Simulation summary

wurtzite GaN (space group P63mc), Be on Ga's site next to Fe on Ga's site, charge 0, spin 3, about C1 symmetry, nucleus: Ga with 4 N at 1.95 Å, 3.17 Å from the atom with the most spin
functional: r2SCAN on HSE06 geometries
remark: a state with opposed spins is lower; not HSE06's ground state; the isotropic part lacks core polarization; in a test radical the isotropic part was over 25% off the all-electron value
isotropic hf interaction constant a of ⁶⁹Ga: 6.19 MHz
⁶⁹Ga anisotropic hyperfine parameter b (A∥ = a + 2b): 0.89 MHz